Simulation summary

Formula  Case  Method  Remark  Result
NH₂/NH-terminated amorphous Si₃N₄ (4.3 NH₂/nm², 4.3 NH/nm²)  pentakis(dimethylamido)tantalum adsorbed, surface cell area 1.16 nm²  transition-state theory on ωB97M-V//r2SCAN+rVV10  not checked against measurements; one patch of a glass that a learned potential made; the slab has a lower form  Arrhenius desorption activation energy of the intact molecule at 250 °C 1.09 eV; log10 of the rate coefficient for molecular desorption in s⁻¹ at 150 °C 5.9; log10 of the rate coefficient for molecular desorption in s⁻¹ at 250 °C 8.5; log10 of the rate coefficient for molecular desorption in s⁻¹ at 350 °C 10.1; log10 of the rate coefficient for molecular desorption in s⁻¹ at 450 °C 11.3
OH-terminated amorphous HfO₂ (6.7 OH nm⁻²)  tetrakis(dimethylamido)hafnium adsorbed on a full inhibitor layer of pyrrole (bound by pyrrole + OH* → C4H4N* + H2O; 3.3 per nm²), surface cell area 1.19 nm²  transition-state theory on r2SCAN+rVV10  not checked against measurements; one patch of a glass that a learned potential made; with estimated vibrations  Arrhenius desorption activation energy of the intact molecule at 250 °C 0.87 eV; lg(A/s⁻¹) for desorption of the undissociated molecule, T = 250 °C 19.1; log10 of the rate coefficient for molecular desorption in s⁻¹ at 150 °C 8.8; log10 of the rate coefficient for molecular desorption in s⁻¹ at 250 °C 10.7; log10 of the rate coefficient for molecular desorption in s⁻¹ at 350 °C 12.1
AlN(0001), with NH2 on three in four of the top Al atoms and NH3 on the rest, carrying the product of Ru(tmm)(CO)3 → Ru(tmm)(CO)2* + CO  H2 adsorbed, surface cell area 1.00 nm²  transition-state theory on HSE06-D3(BJ)//r2SCAN+rVV10  not checked against measurements; the polar slab has an unscreened field; the precursor's own reaction is doubtful  Arrhenius desorption activation energy of the intact molecule at 250 °C 0.00 eV; log10 of the rate coefficient for molecular desorption in s⁻¹ at 150 °C 12.2; log10 of the rate coefficient for molecular desorption in s⁻¹ at 250 °C 12.2; log10 of the rate coefficient for molecular desorption in s⁻¹ at 350 °C 12.2; log10 of the rate coefficient for molecular desorption in s⁻¹ at 450 °C 12.2
bare TiN(100)  pentanenitrile adsorbed, 1.16 nm² cell  transition-state theory on rev-vdW-DF2//r2SCAN+rVV10  not checked against measurements  Arrhenius desorption activation energy of the intact molecule at 250 °C 0.83 eV; log10 of the rate coefficient for molecular desorption in s⁻¹ at 150 °C 7.7; log10 of the rate coefficient for molecular desorption in s⁻¹ at 250 °C 9.6; log10 of the rate coefficient for molecular desorption in s⁻¹ at 350 °C 10.8; log10 of the rate coefficient for molecular desorption in s⁻¹ at 450 °C 11.7
Co(0001) (clean surface)  (benzene)(1,3-cyclohexadiene)ruthenium adsorbed, surface cell area 0.84 nm²  transition-state theory on rev-vdW-DF2//r2SCAN+rVV10  this method missed its lab check on desorption; crowded by its periodic images; the adsorbed molecule has a nearly broken bond  Arrhenius desorption activation energy of the intact molecule at 250 °C 1.96 eV; log10 of the rate coefficient for molecular desorption in s⁻¹ at 150 °C -5.6; log10 of the rate coefficient for molecular desorption in s⁻¹ at 250 °C -1.1; log10 of the rate coefficient for molecular desorption in s⁻¹ at 350 °C 1.9; log10 of the rate coefficient for molecular desorption in s⁻¹ at 450 °C 4.0
bare W(110)  bis(diethylamino)silane adsorbed on a full inhibitor layer of butanethiol (bound by BuSH → C4H9* + S* + ½ H2; 2.7 per nm²), 1.48 nm² cell  transition-state theory on rev-vdW-DF2//r2SCAN+rVV10  not checked against measurements; with estimated vibrations  Arrhenius desorption activation energy of the intact molecule at 250 °C 0.72 eV; log10 of the rate coefficient for molecular desorption in s⁻¹ at 150 °C 10.3; log10 of the rate coefficient for molecular desorption in s⁻¹ at 250 °C 12.0; log10 of the rate coefficient for molecular desorption in s⁻¹ at 350 °C 13.1
OH-terminated amorphous SiO₂ (4.1 OH nm⁻²)  tetrakis(tert-butoxo)hafnium adsorbed on a full inhibitor layer of trimethoxy(propyl)silane (bound by Si(nPr)(OMe)3 + H* → SiC5H13O2* + CH4O; 2.8 per nm²), less one molecule per cell,, surface cell area 1.45 nm²  transition-state theory on optB88-vdW//r2SCAN+rVV10  not checked against measurements; crowded by its periodic images; one patch of a glass that a learned potential made; the slab has a lower form; with estimated vibrations  Arrhenius desorption activation energy of the intact molecule at 250 °C 1.29 eV; log10 of the rate coefficient for molecular desorption in s⁻¹ at 150 °C 5.4; log10 of the rate coefficient for molecular desorption in s⁻¹ at 250 °C 8.4; log10 of the rate coefficient for molecular desorption in s⁻¹ at 350 °C 10.3
amorphous WO₃ with 4.1 OH/nm² (model of the native oxide on W)  MoOF4 adsorbed, surface cell area 1.46 nm²  transition-state theory on ωB97M-V//r2SCAN+rVV10  not checked against measurements; one patch of a glass that a learned potential made  Arrhenius desorption activation energy of the intact molecule at 250 °C 0.91 eV; log10 of the rate coefficient for molecular desorption in s⁻¹ at 150 °C 6.2; log10 of the rate coefficient for molecular desorption in s⁻¹ at 250 °C 8.3; log10 of the rate coefficient for molecular desorption in s⁻¹ at 350 °C 9.7; log10 of the rate coefficient for molecular desorption in s⁻¹ at 450 °C 10.7